crystal, method, result
Hf2Si(101)/AlAs(110), r2SCAN+rVV10, shortest distance across 2.50 Å; interface dipole -1.24 eV
Nb(111)/BaMg2Bi2(0001), r2SCAN+rVV10, shortest distance across 2.83 Å; interface dipole 0.725 eV
"Sn(100)/NbAs2(001), coincidence cell 4", r2SCAN+rVV10, shortest distance across 2.82 Å; contact potential 0.0875 eV
Cr2AlC(0001)/SnO(001), r2SCAN+rVV10, shortest distance across 2.51 Å; interface dipole 0.703 eV